Computed values

Compound; System; Theory; Remark; Hf 4f7/2 binding energy (referenced to the vacuum level of the adsorbate-free surface, calibrated to one measured line) [eV]
hydroxylated (-111) surface of monoclinic HfO2 with 2.3 terminal and 2.3 bridging OH groups per nm²; "surface Hf atom (bonded to 6 O, and to O of the adsorbate; 1.8 Å below the adsorbate-free surface's top heavy atom; one of 3 alike) beside intact adsorbed Ti(OMe)4, coverage = 0.76/nm2"; r²SCAN ΔSCF on r²SCAN+rVV10 geometries; "its lab check passed, but had no case like this; its calibration, in a metal, may not carry over; a bond of the surface opens; less sure for a transition metal in a compound"; 21.51